one Cu adatom on Cl/Si(100)-(2×1) with Cl–Si–Si–Cl dimers by r²SCAN+rVV10 (remark: the adatom is metastable, as it's lower once it enters or rearranges the surface; may depend on the cell and k-mesh) => nearest-neighbour distance to Cl at the preferred adsorption site 2.25 angstrom, Δz from the clean surface's topmost atom, at the most stable binding site -0.88 angstrom, Bader charge at the most stable site 0.37 e, size of the adatom's Hirshfeld spin moment at its lowest-energy binding site 0.00 Bohr magnetons